Simulation summary

Q: What does r2SCAN+rVV10 give for the Pd(111) surface carrying 5.1 adsorbed chlorine atoms per nm², with no termination before adsorption (0.79 nm² cell) (remark: from a provisional projection; its electronic state is in doubt; r2SCAN+rVV10's magnetism here may be an artefact)?
A: The baseline mean ICOHP per surviving Pd–Pd back bond, prior to modification, surface Pd that goes on to bond 1 added Cl is -0.91 eV and the mean ICOHP of the intact Pd–Pd back bonds after modification, for surface Pd bonded to 1 added Cl is -0.84 eV.